Computed values

[r2SCAN+rVV10 with HSE06 band edges] B3 BeTe(110)/tetragonal Ba2PbO4(001) interface: valence band lineup (BeTe measured from Ba2PbO4) = 1.51 eV, conduction band lineup (BeTe measured from Ba2PbO4) = 1.49 eV
[r2SCAN+rVV10 with HSE06 band edges] cubic LaN(100)/rhombohedral BiAlO3(11-20) interface: valence band lineup (LaN measured from BiAlO3) = 2.21 eV, conduction band lineup (LaN measured from BiAlO3) = -0.824 eV
[r2SCAN+rVV10 with HSE06 band edges] cubic SrO(100)/rhombohedral NaNO3(10-14) interface: valence band lineup (SrO measured from NaNO3) = 3.17 eV, conduction band lineup (SrO measured from NaNO3) = 2.82 eV
[r2SCAN+rVV10 with HSE06 band edges] orthorhombic Ag2GeS3(100)/cubic ErAuSn(110) interface (remark: 4f levels left out): valence band lineup (Ag2GeS3 measured from ErAuSn) = -0.825 eV, conduction band lineup (Ag2GeS3 measured from ErAuSn) = 0.769 eV